Simulation summary

formula; symmetry; system; functional; remark; result; experiment
Ruddlesden-Popper SrSm2Al2O7; -; for T = 600 K; r2SCAN; -; "median mean free path of heat carriers 3.5 nm; median velocity of the phonons responsible for heat conduction 3.5 km/s; median phonon scattering time for heat-carrying modes 1.4 ps"; -
RbTaWO6; Ima2; -; r2SCAN; without LO-TO splitting; maximum zone-center phonon frequency (no LO-TO splitting) 973 cm-1; -
YAlS3; Pnma; for T = 600 K; r2SCAN; -; "median mean free path of heat carriers 5.5 nm; median velocity of the phonons responsible for heat conduction 2.8 km/s; median phonon scattering time for heat-carrying modes 1.9 ps"; -
Ti8O15; P-1; -; r²SCAN+U and HSE06; -; "high-frequency dielectric constant ε_∞ 6.78; ε_0 − ε_∞ 44.0; n 2.60; birefringence magnitude 0.648; reflectance in the transparent region below the gap 0.198; clamped-ion polarisability 38.4 Å³ per formula unit"; -
Sr3Ga3Ge2SbO14; P321; -; r2SCAN; signs depend on the cell's orientation; "ionic contribution to the Pockels coefficient r11 0.47 pm/V; ionic contribution to the Pockels coefficient r41 0.42 pm/V"; -
Cs2CoSiO4; Cmc21; for T = 300 K; r²SCAN+U; -; "median mean free path of heat carriers 13 nm; median velocity of the phonons responsible for heat conduction 1.7 km/s; median phonon scattering time for heat-carrying modes 7.3 ps"; -
RhAsTe; P213; -; r2SCAN; -; "centre of the most intense infrared absorption band 245 cm-1; IR intensity of the most intense mode 685 km/mol; total integrated IR intensity 840 km/mol; ω_LO,max 264 cm-1"; -
La4N2Te3; Pnma; -; r²SCAN and r²SCAN+rVV10; -; ω_LO,max 542 cm-1; -
Rb3Cu2Cl7; Ccce; -; r²SCAN+rVV10; -; mass-specific isochoric heat capacity at 298 K 0.454 J g⁻¹ K⁻¹; -
CuTiF6; P-1; -; r2SCAN; -; atomic volume 12.6 A^3/atom; -
Zn2SiS4; I-42m; -; r2SCAN; -; "first moment of the normalized zinc partial phonon density of states 146 cm-1; first moment of the normalized silicon partial phonon density of states 398 cm-1; first moment of the normalized sulfur partial phonon density of states 272 cm-1"; -
BaVAs2O8; P21/c; for T = 600 K; r²SCAN+U; -; "κ_ph 0.88 W/m·K; κ_lat without phonon-isotope scattering 0.88 W/m·K; lattice thermal conductivity at a grain size of 100 nm 0.85 W/m·K; thermal diffusivity due to phonons 0.34 mm²/s; isochoric heat capacity per unit volume 2.63 MJ/(m³ K); C_v-weighted anharmonic phonon linewidth as % of frequency 7.0"; -
BaSr2S3; P-3m1; -; r²SCAN+rVV10; -; "first moment of the normalized barium partial phonon density of states 94 cm-1; first moment of the normalized strontium partial phonon density of states 119 cm-1; first moment of the normalized sulfur partial phonon density of states 194 cm-1"; -
trigonal Se; -; -; r²SCAN and r²SCAN+rVV10; -; static relative permittivity 11.8; static permittivity 8.5 (hexagonal, 300 K)
Sc2In4O9; P-3c1; negative charge carriers (e⁻); HSE06+SOC; -; "thermopower at 600 K for a doping level of 1e+18 cm⁻³ -440 μV/K; thermopower at 600 K for a doping level of 1e+19 cm⁻³ -247 μV/K; thermopower at 600 K for a doping level of 1e+20 cm⁻³ -92 μV/K"; -
BaAu2GeS4; I222; -; r²SCAN and r²SCAN+rVV10; -; "high-frequency dielectric constant ε_∞ 6.25; ε_0 − ε_∞ 5.36; n 2.50; birefringence magnitude 0.251; reflectance in the transparent region below the gap 0.184; clamped-ion polarisability 30.0 Å³ per formula unit"; -
BaCu2Si2O7; Pnma; O 1s, reference: IrO2, in space group 136; r2SCAN; -; "core-electron binding energy (CEBE) measured from the VB top 529.52 eV; XPS chemical shift -0.48 eV; initial-state CLS -2.57 eV; screening contribution to ΔE_B 2.09 eV"; -
Ba2IrTaO6; Fm-3m; -; HSE06; -; "high-frequency dielectric constant ε_∞ 5.31; n 2.30; birefringence magnitude 0.000; reflectance in the transparent region below the gap 0.156; clamped-ion polarisability 18.8 Å³ per formula unit"; -
post-perovskite CaRhO3; -; -; r2SCAN; -; "O a-axis RMS displacement at 298 K 0.070 Å; rms vibrational amplitude of O in the b direction at 298 K 0.073 Å; O c-axis RMS displacement at 298 K 0.071 Å"; -
IrTaO4; I41md; -; r2SCAN; -; "electron polaron coupling constant α 2.41; e⁻ polaron binding energy 124 meV; polaron mass for electrons 4.2 m₀; Fröhlich coupling constant α for holes 1.65; polaron binding energy for holes 84 meV; polaron mass for holes 1.7 m₀"; -
β-TeI; C2/m; electrons; HSE06+SOC; -; "thermopower at 600 K for a doping level of 1e+18 cm⁻³ -567 μV/K; thermopower at 600 K for a doping level of 1e+19 cm⁻³ -369 μV/K; thermopower at 600 K for a doping level of 1e+20 cm⁻³ -176 μV/K; thermopower at 600 K for a doping level of 1e+21 cm⁻³ -38 μV/K"; -
K4BeAs2; R-3m; -; HSE06+SOC; -; σ/τ (undoped, 900 K) 0.00093 ×10¹⁸ per Ω m s; -
CuCd2GaTe4; I-42m; -; r2SCAN; signs depend on the cell's orientation; SHG tensor component d14 119 pm/V; -
Ba2ZrTe2S2; I4/mmm; -; r²SCAN+rVV10; -; "S c-axis RMS displacement at 298 K 0.119 Å; rms vibrational amplitude of sulfur in a direction perpendicular to c at 298 K 0.106 Å"; -